MoSeTe [P6₃mc]
functional: optB88-vdW
E_form: -0.4 eV per atom

EuFe2PAs [I4mm], -0.8% uniaxial strain along [100]
functional: SevenNet-0 (machine-learned potential)
V/N: 16 Å3/atom